Calculations on C at the (3 -4 0)/(2 -11 10) Σ75 asymmetric GB (52.2°) of fcc Ir (energetically lowest configuration sampled, 3.61 solute atoms per square nanometre) with r²SCAN yield a shortest C–Ir interatomic distance of 1.94 Å, a mean QTAIM charge of the C solute atoms of -0.51 e and an average volume of Voronoi cells centered on C solute atoms of 11.2 Å3.